Crystal & Space group & System & Theory & Remark & Result \\
\hline
magnesium cadmium zinc oxide MgCdZnO3 & No. 164 & -1% axial strain in the [0001] direction & r2SCAN+D4 & - & volume 11 Å³ per atom \\
KRbLi2ZrTe4 & P2 & - & PET-OMAD-S (machine-learned potential) & - & bulk modulus 15 GPa \\
hexagonal delafossite CuO2Sc & - & +2% axial strain in the [0001] direction & GGA-PBEsol & - & static permittivity 14 \\
titanium telluride Ti3Te4 & No. 166 & - & rVV10 & without LO-TO splitting & top optical phonon 221 cm⁻¹ \\
silver gold cobalt oxide Ag2AuCoO4 & No. 6 & - & r2SCANh & doubtful: it relaxed to a cell whose proportions differ from the given one's by over 8% & computed band gap 1.9 eV \\
AlAsPSc & No. 160 & - & r²SCAN & - & mean electron mass 1.69 electron masses \\
chromium nitride Cr3N2 & No. 166 & - & rVV10 & - & volume 9 Å³ per atom \\
barium calcium cadmium telluride BaCaCdTe3 & No. 63 & - & GGA-PBEsol & - & computed smallest direct gap 1.536 eV \\
Mg-Y-Ni-Bi compound MgYNi2Bi2 & No. 164 & - & r2SCAN+rVV10 & - & density of states within about 0.2 eV of the Fermi level 0.433 states/eV per atom \\
BrF6Rb & No. 166 & - & r2SCAN+D3(BJ)-ATM & - & lowest optical phonon at the zone centre (negative if imaginary) -43.28 cm⁻¹; mean electronic relative permittivity 2.369; long-wavelength refractive index (mean over directions) 1.539; birefringence (extraordinary less ordinary index) 0.032 \\
Cu-Ag compound Cu3Ag & No. 139 & - & LDA & doubtful: it includes the strain energy of another functional's geometry & energy of formation 0.1 eV per atom \\
Hf-Ni-Ag compound Hf2NiAg & No. 225 & - & LDA & - & volume 17 Å³ per atom \\
Ti-Ta-Cu compound TiTaCu & No. 129 & at a pressure of 9 GPa & r²SCAN & - & change in volume -5.023 % \\
Ge3SeTe2 & No. 156 & - & PET-OMat-S (machine-learned potential) & - & shear modulus (Hill average) 17.16 GPa; Young's modulus (Hill average) 43.20 GPa; elastic constant C11 73.20 GPa; elastic constant C12 22.15 GPa; elastic constant C13 20.93 GPa; elastic constant C33 27.37 GPa \\
GePb2Te3 & No. 164 & at a pressure of 6 GPa & CAM-B3LYP & - & volume 30 Å³ per atom \\
gold copper indium oxide AuCuIn2O4 & No. 187 & at a pressure of 4 GPa & PET-OMAD-S (machine-learned potential) & - & volume 14 Å³ per atom \\